Simulation summary

Sn13Pd20 (C2, No. 5); r2SCAN meta-GGA; magnetization M 0.00 μB/atom
InCd2Mg5TlSe8 (P2/m, No. 10); r2SCAN meta-GGA; magnetization M 0.00 μB/atom
La17Se24 (I-4, No. 82); r2SCAN meta-GGA; magnetization M 0.00 μB/atom
InTa13S2 (P4/mmm, No. 123); r2SCAN meta-GGA; magnetization M 0.00 μB/atom
Al4BaNa2Si4 (I4/mmm, No. 139); r2SCAN meta-GGA; magnetization M 0.00 μB/atom
CdLi2SiSe4 (P-42_1m, No. 113); r2SCAN meta-GGA; magnetization M 0.00 μB/atom
Sb2Se3 (P2_1/c, No. 14); r2SCAN+D4; magnetization M 0.00 μB/atom
Sc3GeN3 (P2_1/m, No. 11); r2SCAN meta-GGA; magnetization M 0.00 μB/atom
In2Mg7 (P-31m, No. 162); r2SCAN meta-GGA; magnetization M 0.00 μB/atom
perovskite WLaN3; HSE06 hybrid DFT; magnetization M 0.00 μB/atom
ScNaCs2H6 (Fm-3m, No. 225); r2SCAN+rVV10; magnetization M 0.00 μB/atom
LuO2H (Amm2, No. 38); r2SCAN meta-GGA; magnetization M 0.00 μB/atom
Co2Zn (I4/mmm); r2SCAN meta-GGA; magnetization M 1.09 μB/atom
alpha-Fe2O3 (R-3c, No. 167); DFT (PBEsol) (remark: the magnetic order is undecided); magnetization M 0.00 μB/atom; vs lab value: saturation moment per atom = 0.002 μB (α (hematite), in a saturating field, along perpendicular to [111], weak ferromagnetic moment of canted antiferromagnet)
Pb2Pt5Sc (I4/mmm, No. 139); r2SCAN meta-GGA; magnetization M 0.00 μB/atom
TiNiF8 (C2/c, No. 15); r2SCAN+rVV10; magnetization M 0.00 μB/atom